DFT results

r2SCAN with semicore states gives a Zn atom (bonded to 4 O at 1.96 to 2.04 Å) in amorphous In-Zn oxide (In:Zn = 1:1) (defect-free, quenched sample 6) (remark: such values missed their lab check; a learned potential made the glass) a ⁶⁷Zn quadrupolar coupling constant C_Q of 15.8 MHz.
LAK on r2SCAN geometries predicts that an In atom (bonded to 5 O; 3.80 Å from the defect) at an O vacancy (charge +2; the missing O was bonded to 2 In and 2 Ga; nearest metals Ga at 2.3 Å, In at 2.4 Å, Ga at 2.4 Å, In at 2.4 Å and Ga at 3.3 Å) in indium gallium oxide (amorphous, 1 In per 2 Ga) (remark: such values missed their lab check, which had only other elements; a learned potential made the glass) has a ¹¹⁵In quadrupolar coupling constant C_Q of -78 MHz.